First-principles data

PBEsol gives orthorhombic K3TaNb2O9 (space group Amm2) (+4.5% biaxial (100) strain at constant perpendicular cell length) (remark: doubtful) a hole effective mass (harmonic mean over directions) of 1.749 m0. LDA predicts that Cs2SnGeCl6 (space group P4/mmm) has a volume of 29.5 Å^3/atom. revPBE gives NbRu2Al (space group P4/mmm) (+4.5% shear strain between [110] and [001]) (remark: without LO-TO splitting) a highest optical phonon frequency at Γ of 368 cm⁻¹. PBE predicts that tetragonal Ho2Ti2Mn4Si7 (space group I4/mmm) has an enthalpy of formation of -0.56 eV atom⁻¹.